AgCd2GaO4 [I-42m]
functional: r²SCAN
average on-site harmonic force constant for silver: 43 N/m
average on-site harmonic force constant for cadmium: 144 N/m
average on-site harmonic force constant for gallium: 355 N/m
average on-site harmonic force constant for oxygen: 189 N/m

Ni(N2H5)2(SO4)2 [P-1]
functional: HSE
ion-clamped dielectric constant: 2.59
n: 1.61
birefringence magnitude: 0.020
normal-incidence reflectivity from ε_∞: 0.054
electronic polarizability: 17.1 Å³ per formula unit